Computed values

With MACE-MPA-0 (machine-learned potential), we obtain for Ga₃ZnZr₃Ge₂ (P6̄2m) a bulk modulus B0 of 109 GPa.